Computed values

monoclinic Ag1 Zn2 (space group C2/m, No. 12)
functional: r2SCAN
unscreened Drude plasma frequency ħω_p: 8.61 eV
smallest principal Drude plasma energy ħω_p: 8.05 eV
lowest plasmon energy: 9.99 eV
localised surface plasmon Q factor (−ε$_{1}$/ε$_{2}$) for 633 nm light: 0.62
solar-weighted absorptance of an optically thick sample: 21 %
daylight transmission at 10 nm thickness: 21 %

LaRu2PN (space group Cmcm)
functional: r2SCAN
unscreened Drude plasma frequency ħω_p: 3.69 eV
smallest principal Drude plasma energy ħω_p: 3.00 eV
lowest plasmon energy: 16.73 eV
localised surface plasmon Q factor (−ε$_{1}$/ε$_{2}$) for 633 nm light: 0.09
solar-weighted absorptance of an optically thick sample: 42 %
daylight transmission at 10 nm thickness: 25 %

O3-NaTiS2 (space group R-3m)
functional: r2SCAN
unscreened Drude plasma frequency ħω_p: 1.66 eV
smallest principal Drude plasma energy ħω_p: 0.05 eV
lowest plasmon energy: 1.38 eV
energy width of the transparent range above the plasmon: 0.82 eV
solar-weighted absorptance of an optically thick sample: 72 %
daylight transmission at 10 nm thickness: 82 %

hexagonal Ag1 Sc1 Sn1 (space group P$\bar{6}$2m, No. 189)
functional: r2SCAN
unscreened Drude plasma frequency ħω_p: 1.57 eV
smallest principal Drude plasma energy ħω_p: 1.30 eV
lowest plasmon energy: 13.01 eV
solar-weighted absorptance of an optically thick sample: 48 %
daylight transmission at 10 nm thickness: 23 %
spectral width of the indefinite-permittivity range: 0.00 eV

orthorhombic Au3 Ba2 Sn1 (space group Pmm2, No. 25)
functional: r2SCAN
unscreened Drude plasma frequency ħω_p: 3.45 eV
smallest principal Drude plasma energy ħω_p: 2.81 eV
lowest plasmon energy: 3.12 eV
energy width of the transparent range above the plasmon: 0.00 eV
localised surface plasmon Q factor (−ε$_{1}$/ε$_{2}$) for 633 nm light: 0.22
solar-weighted absorptance of an optically thick sample: 48 %

trigonal Al3 Cu1 Pd1 (space group P3m1, No. 156)
functional: r2SCAN
unscreened Drude plasma frequency ħω_p: 5.89 eV
smallest principal Drude plasma energy ħω_p: 5.19 eV
lowest plasmon energy: 16.65 eV
solar-weighted absorptance of an optically thick sample: 43 %
daylight transmission at 10 nm thickness: 22 %
spectral width of the indefinite-permittivity range: 0.00 eV

tetragonal Bi4 Se1 Y5 (space group I4/m, No. 87)
functional: r2SCAN+rVV10
unscreened Drude plasma frequency ħω_p: 3.10 eV
lowest plasmon energy: 0.81 eV
energy width of the transparent range above the plasmon: 0.00 eV
solar-weighted absorptance of an optically thick sample: 61 %
daylight transmission at 10 nm thickness: 33 %
spectral width of the indefinite-permittivity range: 0.00 eV

tetragonal Ba2 Ni1 (space group P4$_{2}$/mnm, No. 136)
functional: r2SCAN
unscreened Drude plasma frequency ħω_p: 1.99 eV
smallest principal Drude plasma energy ħω_p: 1.93 eV
lowest plasmon energy: 7.63 eV
localised surface plasmon Q factor (−ε$_{1}$/ε$_{2}$) for 633 nm light: 0.33
solar-weighted absorptance of an optically thick sample: 46 %
daylight transmission at 10 nm thickness: 36 %

tetragonal Rh1 Ta3 W2 (space group P4/mmm, No. 123)
functional: r2SCAN
unscreened Drude plasma frequency ħω_p: 4.55 eV
smallest principal Drude plasma energy ħω_p: 3.89 eV
lowest plasmon energy: 23.21 eV
localised surface plasmon Q factor (−ε$_{1}$/ε$_{2}$) for 633 nm light: 0.11
solar-weighted absorptance of an optically thick sample: 36 %
daylight transmission at 10 nm thickness: 15 %

rhombohedral Au1 Ba2 Pd3 (space group R$\bar{3}$m, No. 166)
functional: r2SCAN
unscreened Drude plasma frequency ħω_p: 3.49 eV
smallest principal Drude plasma energy ħω_p: 3.17 eV
lowest plasmon energy: 7.47 eV
solar-weighted absorptance of an optically thick sample: 50 %
daylight transmission at 10 nm thickness: 27 %
spectral width of the indefinite-permittivity range: 0.00 eV

monoclinic As1 Sb1 Te2 Y4 (space group P2/m, No. 10)
functional: r2SCAN+rVV10
unscreened Drude plasma frequency ħω_p: 3.85 eV
smallest principal Drude plasma energy ħω_p: 3.44 eV
lowest plasmon energy: 1.45 eV
energy width of the transparent range above the plasmon: 0.00 eV
solar-weighted absorptance of an optically thick sample: 61 %
daylight transmission at 10 nm thickness: 56 %

monoclinic Pt2 Rh1 Te6 (space group C2/m, No. 12)
functional: r2SCAN+rVV10
unscreened Drude plasma frequency ħω_p: 2.43 eV
smallest principal Drude plasma energy ħω_p: 2.02 eV
lowest plasmon energy: 18.50 eV
solar-weighted absorptance of an optically thick sample: 52 %
daylight transmission at 10 nm thickness: 24 %
spectral width of the indefinite-permittivity range: 0.00 eV

tetragonal Ni1 Sb2 Sm1 (space group P4/nmm, No. 129)
functional: r2SCAN
unscreened Drude plasma frequency ħω_p: 3.98 eV
smallest principal Drude plasma energy ħω_p: 2.33 eV
lowest plasmon energy: 15.91 eV
localised surface plasmon Q factor (−ε$_{1}$/ε$_{2}$) for 633 nm light: 0.09
solar-weighted absorptance of an optically thick sample: 41 %
daylight transmission at 10 nm thickness: 35 %

Sc4RhZn2In (space group R-3m)
functional: r2SCAN
unscreened Drude plasma frequency ħω_p: 3.51 eV
smallest principal Drude plasma energy ħω_p: 3.22 eV
lowest plasmon energy: 13.05 eV
solar-weighted absorptance of an optically thick sample: 46 %
daylight transmission at 10 nm thickness: 33 %
spectral width of the indefinite-permittivity range: 0.00 eV

tetragonal Ga1 Hf1 Sc1 Zn1 (space group P4mm, No. 99)
functional: r2SCAN
unscreened Drude plasma frequency ħω_p: 2.46 eV
smallest principal Drude plasma energy ħω_p: 2.13 eV
lowest plasmon energy: 15.09 eV
localised surface plasmon Q factor (−ε$_{1}$/ε$_{2}$) for 633 nm light: 0.06
solar-weighted absorptance of an optically thick sample: 43 %
daylight transmission at 10 nm thickness: 18 %

Sr2Au4ZnSi3 (space group P-4m2)
functional: r2SCAN
unscreened Drude plasma frequency ħω_p: 5.13 eV
smallest principal Drude plasma energy ħω_p: 4.88 eV
lowest plasmon energy: 13.28 eV
localised surface plasmon Q factor (−ε$_{1}$/ε$_{2}$) for 633 nm light: 0.10
solar-weighted absorptance of an optically thick sample: 38 %
daylight transmission at 10 nm thickness: 28 %

rhombohedral Ca2 Pd3 Zn1 (space group R$\bar{3}$m, No. 166)
functional: r2SCAN
unscreened Drude plasma frequency ħω_p: 4.36 eV
smallest principal Drude plasma energy ħω_p: 3.96 eV
lowest plasmon energy: 9.10 eV
localised surface plasmon Q factor (−ε$_{1}$/ε$_{2}$) for 633 nm light: 0.56
solar-weighted absorptance of an optically thick sample: 37 %
daylight transmission at 10 nm thickness: 33 %

tetragonal Al4 Ba2 Ga3 Mg1 (space group P$\bar{4}$m2, No. 115)
functional: r2SCAN
unscreened Drude plasma frequency ħω_p: 3.27 eV
smallest principal Drude plasma energy ħω_p: 1.49 eV
lowest plasmon energy: 11.84 eV
solar-weighted absorptance of an optically thick sample: 41 %
daylight transmission at 10 nm thickness: 16 %
spectral width of the indefinite-permittivity range: 0.00 eV

Au2SiSb (space group R-3m)
functional: r2SCAN
unscreened Drude plasma frequency ħω_p: 8.52 eV
smallest principal Drude plasma energy ħω_p: 7.82 eV
lowest plasmon energy: 10.61 eV
localised surface plasmon Q factor (−ε$_{1}$/ε$_{2}$) for 633 nm light: 1.2
solar-weighted absorptance of an optically thick sample: 18 %
daylight transmission at 10 nm thickness: 14 %

tetragonal Hf1 Mg2 Rh4 Ti1 (space group P4/mmm, No. 123)
functional: r2SCAN
unscreened Drude plasma frequency ħω_p: 2.57 eV
smallest principal Drude plasma energy ħω_p: 2.52 eV
lowest plasmon energy: 13.15 eV
localised surface plasmon Q factor (−ε$_{1}$/ε$_{2}$) for 633 nm light: 0.25
solar-weighted absorptance of an optically thick sample: 42 %
daylight transmission at 10 nm thickness: 37 %

orthorhombic Ni1 Sn1 Tm1 (space group Pnma, No. 62)
functional: r2SCAN
unscreened Drude plasma frequency ħω_p: 3.74 eV
smallest principal Drude plasma energy ħω_p: 3.35 eV
lowest plasmon energy: 14.99 eV
solar-weighted absorptance of an optically thick sample: 49 %
daylight transmission at 10 nm thickness: 33 %
spectral width of the indefinite-permittivity range: 0.00 eV

orthorhombic Al5 Ga6 Y1 (space group Cmmm, No. 65)
functional: r2SCAN
unscreened Drude plasma frequency ħω_p: 7.19 eV
smallest principal Drude plasma energy ħω_p: 6.82 eV
lowest plasmon energy: 14.44 eV
localised surface plasmon Q factor (−ε$_{1}$/ε$_{2}$) for 633 nm light: 1.1
solar-weighted absorptance of an optically thick sample: 16 %
daylight transmission at 10 nm thickness: 8 %

tetragonal Ni4 Ru1 Sc5 (space group P4/mmm, No. 123)
functional: r2SCAN
unscreened Drude plasma frequency ħω_p: 5.30 eV
smallest principal Drude plasma energy ħω_p: 5.13 eV
lowest plasmon energy: 12.85 eV
localised surface plasmon Q factor (−ε$_{1}$/ε$_{2}$) for 633 nm light: 0.15
solar-weighted absorptance of an optically thick sample: 41 %
daylight transmission at 10 nm thickness: 44 %

monoclinic Ni3 Sc4 (space group C2/m, No. 12)
functional: r2SCAN
unscreened Drude plasma frequency ħω_p: 3.28 eV
smallest principal Drude plasma energy ħω_p: 2.95 eV
lowest plasmon energy: 13.18 eV
solar-weighted absorptance of an optically thick sample: 45 %
daylight transmission at 10 nm thickness: 30 %
spectral width of the indefinite-permittivity range: 0.00 eV

orthorhombic La7 N2 Zn3 (space group Cmmm, No. 65)
functional: r2SCAN
unscreened Drude plasma frequency ħω_p: 3.03 eV
smallest principal Drude plasma energy ħω_p: 2.56 eV
lowest plasmon energy: 11.48 eV
localised surface plasmon Q factor (−ε$_{1}$/ε$_{2}$) for 633 nm light: 0.38
solar-weighted absorptance of an optically thick sample: 40 %
daylight transmission at 10 nm thickness: 29 %

Rh3Pt4Cu2 (space group C2/m)
functional: r2SCAN
unscreened Drude plasma frequency ħω_p: 3.78 eV
smallest principal Drude plasma energy ħω_p: 2.82 eV
localised surface plasmon Q factor (−ε$_{1}$/ε$_{2}$) for 633 nm light: 0.79
solar-weighted absorptance of an optically thick sample: 24 %
daylight transmission at 10 nm thickness: 13 %
spectral width of the indefinite-permittivity range: 0.00 eV

monoclinic Ag1 Ge2 Sr1 (space group P2$_{1}$/m, No. 11)
functional: r2SCAN
unscreened Drude plasma frequency ħω_p: 3.33 eV
smallest principal Drude plasma energy ħω_p: 2.00 eV
lowest plasmon energy: 12.64 eV
solar-weighted absorptance of an optically thick sample: 53 %
daylight transmission at 10 nm thickness: 27 %
spectral width of the indefinite-permittivity range: 0.14 eV

tetragonal Ca6 In1 Mg1 (space group I4/mmm, No. 139)
functional: r2SCAN
unscreened Drude plasma frequency ħω_p: 3.65 eV
smallest principal Drude plasma energy ħω_p: 3.31 eV
lowest plasmon energy: 9.45 eV
localised surface plasmon Q factor (−ε$_{1}$/ε$_{2}$) for 633 nm light: 1.8
solar-weighted absorptance of an optically thick sample: 30 %
daylight transmission at 10 nm thickness: 59 %

rhombohedral Co3 Rh1 Zr4 (space group R$\bar{3}$m, No. 166)
functional: r2SCAN
unscreened Drude plasma frequency ħω_p: 4.11 eV
lowest plasmon energy: 13.75 eV
solar-weighted absorptance of an optically thick sample: 46 %
daylight transmission at 10 nm thickness: 27 %
spectral width of the indefinite-permittivity range: 0.00 eV
mean imaginary part of the interband dielectric function from 800 to 2500 nm: 26

rhombohedral Ba1 Ga4 Pd2 Rh1 (space group R$\bar{3}$m, No. 166)
functional: r2SCAN
unscreened Drude plasma frequency ħω_p: 4.60 eV
smallest principal Drude plasma energy ħω_p: 2.37 eV
lowest plasmon energy: 12.24 eV
localised surface plasmon Q factor (−ε$_{1}$/ε$_{2}$) for 633 nm light: 0.28
solar-weighted absorptance of an optically thick sample: 44 %
daylight transmission at 10 nm thickness: 39 %

BaPdPtIn2 (space group P4/nmm)
functional: r2SCAN
unscreened Drude plasma frequency ħω_p: 4.38 eV
smallest principal Drude plasma energy ħω_p: 2.89 eV
lowest plasmon energy: 10.23 eV
localised surface plasmon Q factor (−ε$_{1}$/ε$_{2}$) for 633 nm light: 0.66
solar-weighted absorptance of an optically thick sample: 37 %
daylight transmission at 10 nm thickness: 39 %

tetragonal Li2 Mg2 Pd1 Rh1 Zn2 (space group P$\bar{4}$m2, No. 115)
functional: r2SCAN
unscreened Drude plasma frequency ħω_p: 6.56 eV
smallest principal Drude plasma energy ħω_p: 6.33 eV
lowest plasmon energy: 12.90 eV
localised surface plasmon Q factor (−ε$_{1}$/ε$_{2}$) for 633 nm light: 1.3
solar-weighted absorptance of an optically thick sample: 25 %
daylight transmission at 10 nm thickness: 39 %